## the gas-phase addition MoO2I2 + H2 → MoH(O)(OH)I2
r2SCAN-D4//ωB97X-D3(BJ) results
remark: not checked against measurements
enthalpy of reaction at 298 K: 43.9 kJ/mol

## the gas-phase dissociative ionization e⁻ + SnCl3(OiPr) → SnCl2(OiPr)⁺ + Cl + 2 e⁻
r2SCAN-D4//ωB97X-D3(BJ) results
remark: not checked against measurements
0 K thermochemical threshold energy: 11.63 eV

## single N-for-O substitution in an amorphous oxide with cation composition In:Ga:Zn = 2:1:1, mean value over the sites
DD-PBE0 results
remark: a learned potential made the glass; not checked against measurements, and a related check on crystals missed
trap depth E_c − E_t (1+/1−): 1.12 eV
trap level E_t − E_v (1+/1−): 2.06 eV

## reaction cyclo[CCCHCHCH]* → CCHCHCHC* on Al-terminated γ-TiAl(110)
harmonic transition-state theory on r2SCAN+rVV10//rev-vdW-DF2 results
remark: the same calculation in rev-vdW-DF2 missed its lab check on barriers; the slab's lower magnetic state isn't used
lg(k_fwd/s⁻¹) at 200 °C: 10.9
lg(k_fwd/s⁻¹) at 300 °C: 11.3
lg(k_fwd/s⁻¹) at 400 °C: 11.6
decadic logarithm of the backward rate coefficient in s⁻¹ at 300 °C: 5.7

## gas-phase reaction Cr(vtms)(CO)5 → Cr(vtms)(CO)4 + CO, vtms: vinyltrimethylsilane
PBE0-D3(BJ) results
remark: this method missed its lab check
ΔH_diss(298 K) of the bond: 127.0 kJ/mol
reaction entropy at 298 K and 1 bar: 149 J/(mol K)

## Si0.5Ge0.5(100)-(2×1) with one H per dimer atom, after substituting Br for 1.6 H per nm², reaction H(surface) + HBr(g) → Br(surface) + H2(g), 1.23 nm² surface cell
HSE06//r2SCAN+rVV10 results
remark: r2SCAN+rVV10 missed its lab check on metals; one random arrangement of the alloy
average reaction energy from zero to this coverage: -0.72 eV
mean ΔE_rxn from 0.8 nm⁻² up to this coverage: -0.72 eV

## c-Si, substitutional selenium impurity, q = +1, 1 unpaired spin
DFT-r2SCAN results
Se off-site displacement Δr: 0.00 Å

## Ba3O7Ti2 in Fmm2, No. 42
DFT-PBEsol results
remark: the same calculation in r2SCAN+rVV10 missed its lab check; functionals disagree over twofold along one direction; functionals disagree on how polar it is; the cell is polar, so this may be a frozen ferroelectric's response
static ε_r (at 0 K): 56.6

## the gas-phase reaction YF → Y + F
a collision-limit estimate on ωB97M-V//PBE0-D3(BJ) results
remark: not checked against measurements
upper limit of log10 k∞ (k∞ in s⁻¹) at 200 °C: -58.2
upper limit of log10 k∞ (k∞ in s⁻¹) at 300 °C: -45.3
upper limit of log10 k∞ (k∞ in s⁻¹) at 400 °C: -36.3

## H interstitial in amorphous In-Ga-Zn-O (In:Ga:Zn = 1:4:1), number of atoms: 174, sample index: 8
DD-PBE0 + transition-state theory with r2SCAN prefactors results
remark: a learned potential made the glass; the activation energy is too high, to judge by measurements
lg(D / cm² s⁻¹) at 100 °C for q = +1: -20.5
lg(D / cm² s⁻¹) at 200 °C for q = +1: -16.3
lg(D / cm² s⁻¹) at 300 °C for q = +1: -13.5
lg(D / cm² s⁻¹) at 400 °C for q = +1: -11.5

## reaction SiI2* → SiI* + I* on Si-terminated ZrSi2(021) (axes c < a < b)
harmonic transition-state theory on rev-vdW-DF2 results
remark: this method missed its lab check on barriers
lg(k_fwd/s⁻¹) at 200 °C: 12.9
lg(k_fwd/s⁻¹) at 300 °C: 12.8
lg(k_fwd/s⁻¹) at 400 °C: 12.7
log₁₀(k_−1/s⁻¹), reverse step, per site with θ = 1 for each reacting adsorbate, T = 300 °C: 3.7
base-10 logarithm of the reactive sticking coefficient at 300 °C: 0.0

## Pca2₁ HfO2 with 12.5% Al on cation sites, compensated by vacancies on 3.12% of O sites, biaxially strained (0%) (001) film, one Hf28Al4O62 special quasi-random supercell, monodomain state, direction 1 the long axis and direction 3 the polar axis, with P measured from fluorite
r2SCAN+rVV10 results
remark: not checked against measurements; a more distorted form of the stress-free polar phase is lower
d33,f (clamped film, out-of-plane): -7.13 pm/V